Simulation summary

crystal  method  remark  reaction energy without zero-point or thermal corrections [eV]  thermodynamic driving force as ΔG of reaction at 200 °C, each gas at 1 bar [eV]  thermodynamic driving force as ΔG of reaction at 300 °C, each gas at 1 bar [eV]  thermodynamic driving force as ΔG of reaction at 400 °C, each gas at 1 bar [eV]
reaction RuCl4(g) + Si2H6(g) → Ru(s) + 2 SiCl2(g) + 3 H2(g)  r²SCAN+rVV10//rev-vdW-DF2  this method missed its lab check, putting depositions too far uphill  -1.81  -3.74  -4.10  -4.46
reaction Co(CH2CHCH2)(CO)3(g) + Si2H6(g) → CoSi2(s) + CH3CHCH2(g) + 3 CO(g) + 5/2 H2(g)  rev-vdW-DF2  this method missed its lab check, putting depositions too far uphill  0.13  -2.75  -3.30  -3.85